Calculated properties

| crystal | symmetry | method | remark | magnetization M [Bohr magnetons per atom] |
|---|---|---|---|---|
| Re1 Si10 W4 | I4/m | MS2 | - | 0.00 |
| Ba1 Mg4 Te5 | P2_13 | r2SCAN+rVV10 | - | 0.00 |
| Cs2VSe3 | C2/m | r2SCAN+rVV10 | - | 0.00 |
| Ca7NdAl4Ta4O24 | P1 | r2SCAN+U | 4f moments left out | 0.00 |
| Hf4 Mo1 N5 | I4/m | DFT-r2SCAN | the magnetic order is undecided | 0.04 |
| Ca1 Pt3 | Pm-3m | DFT-r2SCAN | - | 0.00 |
| Cd1 Mg1 Rh1 | Cmcm | DFT (LDA) | - | 0.00 |
| Hf8 Si15 Ti25 | I422 | DFT-r2SCAN | - | 0.00 |
| C4 Cu1 K3 N4 | R3c | r2SCAN+rVV10 | - | 0.00 |
| Cd1 Cl2 | R-3m | r2SCAN0 | - | 0.00 |
| N5 Pu1 Th3 Ti1 | Imm2 | DFT-r2SCAN | the magnetic order is undecided | 0.00 |
| Lu1 N8 Sc5 W1 | Immm | DFT-r2SCAN | - | 0.00 |
| S3 Se2 Ta11 | C2/m | r2SCAN+rVV10 | - | 0.00 |
| Ir1 Pd1 Sn2 | P-3m1 | r2SCAN+rVV10 | - | 0.00 |
| Mg2 Si2 Th1 | P-3m1 | DFT-r2SCAN | - | 0.00 |
| Cd7 Mg8 P32 Pt1 Si16 | P-4 | r2SCANh | - | 0.00 |